With MACE-MPA-0 (machine-learned potential), we obtain for the neutral point defect v$_\text{Ge}$ (site 6 of 12) in SnPbSi$_{10}$Ge$_{12}$ (P1) (24-atom cell, from the pure elements) a defect formation energy of 1.58 eV. With DFT-PBEsol, we obtain for spinel cadmium thiochromite (Fd-3m) an a-axis lattice constant of 10.15 angstrom. In the lab, it shows a = 10.19 Å (spinel). Calculations on the (100) facet of hafnium tungsten oxide (Hf$_{3}$WO$_{8}$) (Cmmm) (3.4 Å film) with DFT-PBE yield an electronic DOS in a window of about ±0.2 eV centered on the Fermi energy of 0.969 states/eV per atom. Calculations on the (100) facet of Sn-Bi compound SnBi (I-4m2) (12.4 Å film) with PET-OMAD-S (machine-learned potential) yield a surface energy σ of 0.28 J m-2. Calculations on Ta substituting for W in WMoO6 (Cmcm) (1 in 4) with DFT-PBEsol yield an a-axis lattice constant of 7.571 angstrom, a lattice constant b of 7.875 angstrom, a lattice constant c of 7.539 angstrom, a mean distance between the dopant and its 5 nearest neighbours of 1.937 angstrom and a per-atom volume change ΔV/V$_{0}$ of 0.745 %. Calculations on the (11-20) facet of strontium zinc antimonide (SrZn$_{2}$Sb$_{2}$) (P-3m1) (6.8 Å film) with r²SCAN+D4 (remark: doubtful: it includes the strain energy of another functional's geometry) yield a surface energy σ of 0.59 J m-2. With PET-OMat-S (machine-learned potential), we obtain for the (111) facet of Ni-Cu compound NiCu$_{2}$ (Fm-3m) (9.5 Å film) a surface energy σ of 1.18 J m-2. With DFT-r2SCAN, we obtain for the (100) facet of titanium vanadium oxide (TiVO$_{4}$) (Cmmm) (9.7 Å film) (remark: doubtful: it includes the strain energy of another functional's geometry) a surface energy σ of 0.77 J m-2.